monoclinic La4SnSbSe2 (No. 10), neutral Sb_Se (site 1 of 2), 32-atom supercell, referenced to the pure elements by SevenNet-l3i5 (machine-learned potential) => E_form 1.66 eV
rhombohedral ordered Ba2Si0.5Ge0.5 (No. 166), neutral V_Ba (next to 3 Ge and 1 Si), 24-atom supercell, referenced to the pure elements by PET-OMat-S (machine-learned potential) => E_form 1.53 eV
hexagonal Nb5Ge3 (No. 193), neutral O_i, 32-site supercell, μ_Ge at the Ge-rich limit by MACE-MPA-0 (machine-learned potential) => E_form -3.03 eV
orthorhombic Li7AuN2 (No. 65), neutral V_Au, 40-atom supercell, referenced to the pure elements by optB86b-vdW (remark: doubtful: it includes the strain energy of another functional's geometry) => E_form 0.97 eV
tetragonal FeIr6Pt (No. 123), neutral V_Fe, 32-atom supercell, referenced to the pure elements by r²SCAN+rVV10 => E_form 2.74 eV
monoclinic HfCo4Zn8 (No. 12), neutral Co_Zn (12-fold site), 26-atom supercell, referenced to the pure elements by GGA-PBEsol => E_form 0.00 eV
tetragonal ZrNi5Si (No. 123), neutral Ni_Si, 28-atom supercell, referenced to the pure elements by HSE06 (remark: doubtful: it includes the strain energy of another functional's geometry) => E_form 2.82 eV
orthorhombic Au2Ag (No. 62), neutral Au_Ag, 24-site supercell, μ_Au at the Au-rich limit by GGA-PBEsol => E_form -0.04 eV
monoclinic MgCdZn2O4 (No. 10), neutral V_O (next to 1 Cd, 2 Mg and 3 Zn), 32-atom supercell, referenced to the pure elements by r²SCAN => E_form 4.49 eV
monoclinic Ti2PdSi2 (No. 12), neutral Si_Pd, 30-atom supercell, referenced to the pure elements by HSE06 (remark: doubtful: it includes the strain energy of another functional's geometry) => E_form 1.52 eV
Ti3Zn2N (P4132), neutral Zn vacancy, 24-atom cell, from the pure elements by HSE06 (remark: doubtful: it includes the strain energy of another functional's geometry) => E_form 2.17 eV
InGaAsSb (Pmm2), neutral As vacancy (site 1 of 3), 24-atom cell, from the pure elements by r²SCAN => E_form 2.54 eV
monoclinic Ru3Pt4NiAl4 (No. 8), neutral Pt_Al (next to 4 Pt and 3 Ru), 36-atom supercell, referenced to the pure elements by r²SCAN => E_form 1.51 eV
trigonal In4N3As (No. 156), neutral V_N (site 2 of 3), 32-atom supercell, referenced to the pure elements by HSE06 (remark: doubtful: it includes the strain energy of another functional's geometry) => E_form 1.61 eV
YGaSe2 (R-3m), neutral Y vacancy, 28-atom cell, from the pure elements by r²SCAN => E_form 6.40 eV
AgSnBi (R-3m), neutral Ag-on-Sn antisite, 24-atom cell, from the pure elements by vdW-DF-cx (remark: doubtful: it includes the strain energy of another functional's geometry) => E_form 0.63 eV